Simulation summary

[PBEsol] rhombohedral barium bismuthate [#148], ε_[0001] = -2%, uniaxial (remark: doubtful: the gap is so narrow that the bands may be crossed or inverted): calculated energy band gap = 0.1 eV
[DD-r²SCANH] MgS [P42/mnm]: calculated energy band gap = 5.6 eV
[HSE06+D3] monoclinic As4Te5 [#11], under 1 GPa pressure: calculated energy band gap = 1.1 eV
[HSE06] tetragonal La3Pt2N3P2 [#139], at the lattice parameters of La3Ni2N3P2: calculated energy band gap = 0.0 eV
[AM05] BaSr2Ca3 [P4/mmm]: calculated energy band gap = 0.0 eV
[HSE06] rhombohedral nickel titanate (NiTiO3) [#146]: calculated energy band gap = 2.9 eV
[HSE06] hexagonal CsNaPdSi2 [#187]: calculated energy band gap = 0.9 eV
[PBEsol] orthorhombic EuZn [#62]: calculated energy band gap = 0.0 eV
[CAM-B3LYP] ZrPt2S6 [C2/m], -0.5% uniaxial strain along [010]: calculated energy band gap = 4.7 eV
[HSE06] cubic Ba2CrNbO6 [#225], ε_[111] = -1.6%, uniaxial (remark: not the ground state): calculated energy band gap = 3.2 eV
[HSE06] monoclinic MnAu6Ag2 [#12]: calculated energy band gap = 0.0 eV
[r²SCAN+rVV10] 2H-TaS2 [P63/mmc], +2.4% uniaxial strain along [1-100], other dimensions held: calculated energy band gap = 0.0 eV
[DSH] C19H15NO6S4 [P-1], at 0.5 GPa: calculated energy band gap = 2.6 eV
[PBEsol+SOC] tetragonal Co2Ag3Al3 [#123], under 7.5 GPa pressure: calculated energy band gap = 0.0 eV
[HSE06] Mg4Sn4TeSSe6 [Cm]: calculated energy band gap = 1.0 eV
[HSE06] Nb2Co3Mo [R-3m]: calculated energy band gap = 0.0 eV